Simulation summary

DFT (PBEsol) predicts that KNbS3 (Amm2) (remark: without LO-TO splitting) has a top zone-centre optical mode of 415 1/cm.